a (110) superlattice of perovskite CaTiO3 and CaHfO3, 1 and 1 cation planes in turn, stress-free, space group P21/c, pseudocubic axes a ≤ b
functional: LDA
remark: the same calculation in PBEsol on the r2SCAN+rVV10 structure missed its lab check
optical relative permittivity parallel to a: 5.16
b-axis optical permittivity: 5.09
ε∞ (E ∥ c): 4.86